1. amorphous SiO2 with 4.1 OH per nm², reaction O-SiH(NMe2)2* + H2O → O-SiH(NMe2)(OH)* + HNMe2 (co-reactant's ligand exchange; following O-H* + SiH(NMe2)3 → O-SiH(NMe2)2* + HNMe2; the grafted Si is bonded to one O of the surface), 1.45 nm² cell: HSE06-D3(BJ)//r²SCAN+rVV10 (remark: not checked against measurements; one patch of a glass that a learned potential made) adsorption energy before reaction (negative if bound) -0.51 eV, reaction energy (from the separated reactants to the separated products) -0.21 eV
2. H-terminated Si(001)-(2×1) under +1.5% in-plane strain, reaction SiH4(g) + H* → SiH3* + H2(g) (exchange with a surface group; the molecule's Si atom gives one of its own H atoms to the leaving group, and takes the surface's) at a surface Si atom, 2.44 nm² simulation cell: ωB97M-V//r²SCAN+rVV10 with a CCSD(T) cluster correction (remark: not checked against measurements) adsorption energy before reaction (negative if bound) -0.27 eV, reaction energy (from the separated reactants to the separated products) -0.14 eV, reaction energy (from the separated reactants to the adsorbed products, before desorption) -0.17 eV, desorption energy of the gaseous product 0.04 eV